First-principles data

Calculations on triclinic C7H6BrN3O [P-1, No. 2] with r2SCAN+rVV10 shifted to the HSE06 gap yield a refractive index for 589 nm light polarised at an angle of 44° to the a-axis of 1.54, a refractive index n for 589 nm light polarised at 54° to the c axis of 1.88 and an index of refraction at 33° to the b-axis for a wavelength of 589 nm of 2.22. With r2SCAN meta-GGA, we obtain for tetragonal Sc4NiRu3 [P4/mmm, No. 123] a bulk elastic modulus of 142 GPa.